Calculated properties

Formula & Symmetry & Case & Method & Result \\
\hline
Sr2Rh3Ga & R-3m & - & r²SCAN, from the Fermi surface & mean plasma frequency 3.80 eV \\
MgCdTeS & R3m & - & r²SCAN+rVV10 & volume 28.4 Å³ per atom \\
monoclinic ordered Mg0.25Cd0.25Zn0.5S & Pc & (010) facet & r2SCAN & surface energy 0.47 J/m² \\
orthorhombic Ga3PSe3 & Pmn2_1 & - & r2SCAN & volume 23.7 Å³ per atom \\